* ordered In0.25Ga0.75Te0.75S0.25 [P3m1], P = 1 GPa: r²SCAN+D3(BJ) atomic volume 28 Å³/atom
* GdCuO2 [P63/mmc], at 3 GPa: HSE atomic volume 16 Å³/atom